r2SCAN meta-GGA run on orthorhombic SbCl3 [#62] finished: ε_elec from r2SCAN = 3.67
r2SCAN meta-GGA run on CsKCdO2 [P21/c] finished: ε_elec from r2SCAN = 3.59
r2SCAN meta-GGA run on Y(OH)F2·H2O [Pnma] finished: ε_elec from r2SCAN = 2.59
r2SCAN meta-GGA run on BaSr(CO3)2 [R-3c] finished: ε_elec from r2SCAN = 2.56
r2SCAN meta-GGA run on cubic MoSBr [#216] finished: ε_elec from r2SCAN = 7.54
r2SCAN meta-GGA run on KAg3TiS4 [P-43m] finished: ε_elec from r2SCAN = 4.81
r2SCAN meta-GGA run on trigonal Sc2Al4O9 [#165] finished: ε_elec from r2SCAN = 3.59
r2SCAN meta-GGA run on half-Heusler LaPdBi finished: ε_elec from r2SCAN = 19.01